Computed values

formula & space group & case & theory & remark & result \\
\hline
tetragonal Cu$_{2}$YCeO$_{2}$S$_{2}$ & P4mm & - & r²SCAN & - & formation energy -2.22 eV atom⁻¹ \\
orthorhombic Mg$_{2}$GeSiN$_{4}$ & Pmn2$_{1}$ & - & r²SCAN & - & hole effective mass including the polaron correction 3.6 mₑ \\
orthorhombic Fe$_{2}$YSi$_{3}$ & Cmcm & - & r2SCAN with spin–orbit coupling & - & MAE per unit volume 0.078 MJ/m³; magnetocrystalline energy 0.021 meV per magnetic atom \\
triclinic Al$_{3}$GaO$_{6}$ & P-1 & substitutional Mg impurity at the Ga site (Mg$_{Ga}$), in the growth that favours it most & r2SCAN with HSE06 band edges & further charges may be stable & E$_{form}$ (E$_{F}$ at midgap) 1.02 eV \\
V4Rh5Pt4 & I4/m & - & r2SCAN with spin–orbit coupling & - & orbital magnetic moment of platinum with spins along the a axis 0.015 Bohr magnetons \\
orthorhombic U$_{3}$Cs$_{4}$S$_{10}$ & Cmcm & - & r2SCAN+rVV10 & - & formation energy -1.60 eV atom⁻¹ \\
trigonal In$_{2}$AuPd & P-3m1 & - & r²SCAN & - & principal EFG component V$_{zz}$ at the Au site -33.1 ×10²¹ V/m²; quadrupole asymmetry parameter for gold 0.00 \\
LiMnInF6 & P42nm & - & r2SCAN with spin–orbit coupling & - & MAE per unit volume 0.0022 MJ/m³; magnetocrystalline energy 0.0015 meV per magnetic atom \\
tetragonal AlNiRh$_{2}$ & P4/mmm & - & r2SCAN with spin–orbit coupling & - & MAE per unit volume -0.28 MJ/m³; magnetocrystalline energy -0.089 meV per magnetic atom \\
AlGaN$_{2}$ (010) (Pmc2$_{1}$) [wurtzite (10-10)]/CaPtO$_{3}$ (001) (Cmcm) interface & - & - & r2SCAN+rVV10 with HSE06 band edges & - & valence-band offset (AlGaN$_{2}$ minus CaPtO$_{3}$) -0.38 eV; conduction-band offset (AlGaN$_{2}$ minus CaPtO$_{3}$) 0.91 eV \\
orthorhombic AlCsH$_{2}$ & Cmcm & - & r2SCAN shifted to the HSE06 gap & - & direct absorption coefficient at 589 nm 12 per μm \\
TiFeAl2 & F-43m & - & r²SCAN & - & vibrational entropy at 50 K 4.0 J/(mol K) \\